Calculated properties

Task: estimate the r2SCAN result for Zr6AlSn2 (P-62m).
Answer: resistivity times mean free path along worst axis 48.1 ×10⁻¹⁶ Ω m²

Task: estimate the r2SCAN result for KRuRhAs2 (I-4m2).
Answer: resistivity times mean free path along worst axis 120 ×10⁻¹⁶ Ω m²

Task: estimate the r2SCAN result for Pd3Ag2Au (P21/m).
Answer: resistivity times mean free path along worst axis 12.8 ×10⁻¹⁶ Ω m²

Task: estimate the r2SCAN result for PbNb<sub>5</sub>Se<sub>8</sub> (C2/m).
Answer: resistivity times mean free path along worst axis 188 ×10⁻¹⁶ Ω m² and spin polarisation of current 12 %